DFT results

[rev-vdW-DF2] subsurface nitrogen occupying an interstitial position in Si-terminated tetragonal WSi2(112), 1.2 N atoms/nm², lowest-energy site within 2.15 Å below the surface: z(N) − z(top atoms of clean surface) = -0.81 angstrom, nearest-neighbor N–Si distance = 1.79 angstrom, Bader effective charge of N = -1.96 e
[rev-vdW-DF2] N in place of one Si atom in the top plane of the Si-terminated C49-TiSi2(021) surface, axes a < c < b, N relaxes off the site (remark: the real surface would probably be partly covered by its own adatoms): z(N) − z(top atoms of clean surface) = -0.98 angstrom, N off-centering distance = 2.04 angstrom, nearest-neighbor N–Si distance = 1.87 angstrom, nearest-neighbor N–Ti distance = 1.95 angstrom, Bader effective charge of N = -1.89 e, maximum relaxation distance of any host atom = 0.33 angstrom
[rev-vdW-DF2] atomic nitrogen incorporated interstitially just below the Al-terminated (001) facet of θ-CuAl2, areal nitrogen concentration 1.4 nm⁻², lowest-energy configuration with the atom 2.15–5 Å below the surface: z(N) − z(top atoms of clean surface) = -3.58 angstrom, nearest-neighbor N–Al distance = 1.87 angstrom, Bader effective charge of N = -2.39 e
[rev-vdW-DF2] one N-for-Al substitution 5.4 Å deep in Al3Ti(110) with Al termination, N moves off-site on relaxation: z(N) − z(top atoms of clean surface) = -5.33 angstrom, N off-centering distance = 2.36 angstrom, nearest-neighbor N–Al distance = 1.95 angstrom, nearest-neighbor N–Ti distance = 1.99 angstrom, Bader effective charge of N = -2.21 e, maximum relaxation distance of any host atom = 0.19 angstrom
[rev-vdW-DF2] saddle point for N migration into the Ni/Si-terminated (111) surface of NiSi, axes b < a < c, 1.3 N atoms/nm², between its most stable site up to 2.15 Å deep and that 2.15 to 4.3 Å deep (remark: a whole plane shifted sideways, so it may depend on the slab's size): z(N) − z(top atoms of clean surface) = -2.11 angstrom, nearest-neighbor N–Si distance = 1.77 angstrom, nearest-neighbor N–Ni distance = 1.92 angstrom, Bader effective charge of N = -1.96 e
[rev-vdW-DF2] transition state for diffusion of N into the Si-terminated tetragonal MoSi2(112) surface, 4.8 at./nm² of adsorbed N (4 per simulation cell), path linking the weakest-bound atom's most stable surface and subsurface (to 2.15 Å depth) sites, others as surface spectators: z(N) − z(top atoms of clean surface) = -0.49 angstrom, nearest-neighbor N–Si distance = 1.71 angstrom, shortest distance from this nitrogen atom to another nitrogen atom of the layer = 2.61 angstrom, Bader effective charge of N = -1.92 e
[rev-vdW-DF2] one N-for-Si substitution 1.9 Å deep in NbSi2(10-12) with Si termination, N moves off-site on relaxation: z(N) − z(top atoms of clean surface) = -0.64 angstrom, N off-centering distance = 1.29 angstrom, nearest-neighbor N–Si distance = 1.88 angstrom, nearest-neighbor N–Nb distance = 2.16 angstrom, Bader effective charge of N = -1.82 e, maximum relaxation distance of any host atom = 0.14 angstrom
[rev-vdW-DF2] subsurface nitrogen occupying an interstitial position in Mo(111), areal nitrogen concentration 1.9 nm⁻², lowest-energy configuration with the atom 2.15–4.3 Å below the surface: z(N) − z(top atoms of clean surface) = -4.27 angstrom, nearest-neighbor N–Mo distance = 1.95 angstrom, Bader effective charge of N = -1.44 e